Computed values

An O atom (bonded to 2 In and 1 Zn; to 1 In, 1 Ga and 1 Zn without the defect; 2.19 Å from the defect) at an O vacancy (charge +2; the missing O was bonded to 2 In and 1 Zn; nearest metals Zn at 2.0 Å, In at 2.0 Å, In at 2.6 Å, Ga at 3.1 Å and Ga at 3.2 Å) in amorphous phase of InGaZnO₄ (270 K/ps quench) was studied in r²SCAN (remark: not checked against measurements; a learned potential made the glass; without the cell's charged background, about 0.2 eV higher per unit of positive charge; with the core hole its sign may differ), where its initial-state O 1s binding-energy shift (relative to its element's mean in the defect-free film) equals -0.18 eV and its initial-state O 1s binding-energy shift (relative to the same atom without the defect) equals 0.19 eV.